Calculated properties

1. LaMn4Sb12 (Im-3): DFT (r2SCAN) La 5d projected DOS at the Fermi level (states/eV per La atom) 0.57, La 4f projected DOS at the Fermi level (states/eV per La atom) 0.14, Mn 3d projected DOS at the Fermi level (states/eV per Mn atom) 0.51, Sb 5s projected DOS at the Fermi level (states/eV per Sb atom) 0.036, Sb 5p projected DOS at the Fermi level (states/eV per Sb atom) 0.28
2. ZnGa8Al2 (P4/mmm): DFT (r2SCAN) shortest Zn–Ga distance 2.63 Å, distance between nearest gallium atoms 2.76 Å, shortest Ga–Al distance 2.82 Å
3. FeCo2 (I4/mmm): DFT (r2SCAN) shortest Fe–Co distance 2.44 Å
4. CuCrSe2 (R3m): DFT (r2SCAN) per-atom electron population of the occupied Cu(3d) states 9.8, centroid of the occupied Cu 3d PDOS (E_VBM = 0) -2.33 eV, per-atom electron population of the occupied Cr(3d) states 4.8, centroid of the occupied Cr 3d PDOS (E_VBM = 0) -2.72 eV, per-atom electron population of the occupied Se(4p) states 4.7, centroid of the occupied Se 4p PDOS (E_VBM = 0) -3.87 eV
5. Y2NiSn (P21/m): DFT (r2SCAN) calculated energy band gap 0.0 eV
6. GeClF3 (P21): r2SCAN+rVV10 hole eff. mass (c direction) 8.0 m_0, hole effective mass along the b axis 9.9 m_0
7. Sr3Ca5 (P4mm): DFT (r2SCAN) distance between nearest calcium atoms 3.90 Å, shortest Sr–Ca distance 4.02 Å, distance between nearest strontium atoms 4.11 Å
8. Ti4RhIr (P4/mmm): DFT (r2SCAN) imaginary part of the dielectric constant due to interband transitions at 3 eV 16, imaginary part of the dielectric constant due to interband transitions at 5 eV 12